Calculated properties

formula & symmetry & case & theory & result \\
\hline
Ta2NbGa2 & P4/mbm & (100) surface, 10.3 Å film & DFT (LDA) & DOS within ~0.2 eV of EF 0.710 states/eV per atom \\
tetragonal ordered Sn₀.₂₅Ge₀.₇₅ & I-42d & neutral Sn vacancy (V_{Sn}), 32-atom cell, Ge-rich growth conditions & PET-OMat-S (machine-learned potential) & defect formation enthalpy ΔHf 2.45 eV \\
tetragonal Mg₂Rh₂Sr (100) surface & P4/mbm & 11.6 Å thick layer & DFT-HSE06 & WF 3.77 eV \\
rhombohedral LaRhSr₂ (11-20) surface & R3m & 10.4 Å thick layer & DFT-PBEsol & E_surf 0.56 J/m^2 \\